Simulation summary

1. BaNiZnAs2 (I-4m2), (100) surface, 6.1 Å film: vdW-DF3-opt1 work function 3.89 eV
2. Nb8Pd, film, in (001) orientation,, slab thickness ca. 14 Å, Miller indices {110} referred to the underlying cubic lattice: DFT (r2SCAN) work function 4.62 eV
3. CuTi3 (P4/mmm), (110) surface, 4.0 Å thick layer: DFT-PBEsol work function 4.11 eV
4. PtTe5 (P2/m), (100) surface, 15.3 Å thick layer: vdW-DF3-opt2 work function 5.03 eV